the gas-phase reaction SiMe3(OEt) → SiMe3 + OEt was studied in PBE0-D3(BJ), where its initial-state Si-O bond length for the ligand that is lost equals 1.655 angstrom, its total Wiberg-Mayer bond order to the leaving ligand equals 0.77, its relaxed force constant of the breaking bond equals 434 N/m, its total Bader charge of the departing ligand in the reactant complex equals -0.83 e and its ΔE_elec for dissociation into unrelaxed fragments equals 486 kJ mol⁻¹.
Within PBE0-D3(BJ), the gas-phase reaction Si(NMe2)3(OSiH3) → Si(NMe2)3 + OSiH3 is found to have an initial-state Si-O bond length for the ligand that is lost of 1.648 angstrom, a total Wiberg-Mayer bond order to the leaving ligand of 0.72, a relaxed force constant of the breaking bond of 425 N/m, a total Bader charge of the departing ligand in the reactant complex of -0.84 e and a ΔE_elec for dissociation into unrelaxed fragments of 579 kJ mol⁻¹.